crystal; system; theory; result
Al(CH3) adsorbed on the Al-terminated NiAl(100) surface; -; rev-vdW-DF2; "shortest bond from adsorbate Al to surface Al 2.69 Å; internal Al-C bond length of the adsorbate 1.98 Å; internal C-H bond length of the adsorbate 1.10 Å"
AlH(pentane-2,4-dionate) adsorbed on Al-terminated Ni2Al3(10-11); acac: acetylacetonate; rev-vdW-DF2; "shortest bond from adsorbate Al to surface Al 2.72 Å; nearest surface Al distance from adsorbate O 1.87 Å; nearest surface Al distance from adsorbate C 2.14 Å; longest C-C bond length in the adsorbate 1.52 Å; longest aluminum-oxygen bond length in the adsorbate 1.91 Å; longest carbon-oxygen bond length in the adsorbate 1.50 Å"